{"compound": "alpha-alumina", "system": "Li_Al defect, C3 geometry, q = -2", "method": "HSE06 at r²SCAN's lattice", "average Li–O bond length over 3 bonds to the defect Li [Å]": 1.910}